DFT results

yttrium iron germanide (YFeGe3) [No. 107] by r²SCAN -> magnetisation 0.071 T, spin polarisation at Fermi level -25 %
Sc2AgS [Cmcm] by r²SCAN -> permittivity at 633 nm (ε1) -6.9, permittivity at 633 nm (ε2) 8.9
Sr-Ca-Au compound SrCaAu10 [No. 47] by r²SCAN (remark: metallic, and in good metals electrons carry most of the heat) -> bulk over shear modulus 3.85, longitudinal sound speed 3.23 km/s, transverse sound speed 1.42 km/s, mean sound speed 1.60 km/s, Debye temperature 173 K, minimum lattice thermal conductivity 0.44 W/(m K)
manganese iron silicide (MnFeSi4) [No. 123] by r²SCAN -> electrons per atom (filled shells, Mn 3d) 6.3, band centre from the Fermi level (filled shells, Mn 3d) -2.37 eV, electrons per atom (filled shells, Fe 3d) 7.2, band centre from the Fermi level (filled shells, Fe 3d) -2.56 eV, electrons per atom (filled shells, Si 3p) 2.8, band centre from the Fermi level (filled shells, Si 3p) -5.08 eV
CuScTe2 [R3m] by r²SCAN -> r2SCAN gap without the coupling 0.18 eV
silver manganese tantalum sulfide (AgMnTaS4) [No. 74] by r²SCAN -> volume 20.5 Å³ per atom
Sr-Ir-Zn compound Sr6IrZn [No. 12] by r2SCAN+rVV10 -> states at the Fermi level per eV per atom of its element (Sr 4d) 0.61, states at the Fermi level per eV per atom of its element (Ir 5d) 0.14, states at the Fermi level per eV per atom of its element (Zn 3d) 0.002
YSc2Mg6 [P6/mmm] by r²SCAN -> plasma frequency 4.20 eV, rms Fermi velocity 4.66 ×10⁵ m/s, resistivity times mean free path 14.1 ×10⁻¹⁶ Ω m², lowest plasma frequency 3.63 eV, highest plasma frequency 5.16 eV, resistivity times mean free path along best axis 9.07 ×10⁻¹⁶ Ω m²
V2Cr8Fe [C2/m] by r²SCAN -> plasma frequency 2.31 eV, rms Fermi velocity 2.43 ×10⁵ m/s, resistivity times mean free path 26.2 ×10⁻¹⁶ Ω m², lowest plasma frequency 1.88 eV, highest plasma frequency 2.76 eV, resistivity times mean free path along best axis 17.2 ×10⁻¹⁶ Ω m²
calcium nickel ruthenium silicide (Ca2Ni3RuSi4) [No. 115] by r²SCAN -> colour CIELAB (L*) 80, colour CIELAB (a*) 1, colour CIELAB (b*) 8, colour CIELAB (C*) 8
calcium actinium rhodium oxide (CaAc2RhO6) [No. 14] by r²SCAN -> mean electron mass 4.20 electron masses
calcium scandium selenide (CaSc2Se4) [No. 227] by HSE -> computed band gap 2.61 eV
La-Ru-Ag compound La3RuAg2 [No. 10] by r²SCAN -> states at the Fermi level per eV per atom of its element (La 5d) 0.94, states at the Fermi level per eV per atom of its element (La 4f) 0.11, states at the Fermi level per eV per atom of its element (Ru 4d) 0.51, states at the Fermi level per eV per atom of its element (Ag 4d) 0.061
thallium manganese tin selenide (Tl2MnSnSe4) [No. 121] by r2SCAN+rVV10 -> volume 27.2 Å³ per atom
Zr-Au-Ga-Sn compound ZrAuGaSn [No. 47] by r²SCAN -> permittivity at 633 nm (ε1) 5.4, permittivity at 633 nm (ε2) 23
Ti-Nb-Mo-Rh compound TiNbMoRh [No. 99] by r²SCAN -> reflectance (450 nm) 58 %, reflectance (550 nm) 64 %, reflectance (633 nm) 68 %, reflectance (650 nm) 68 %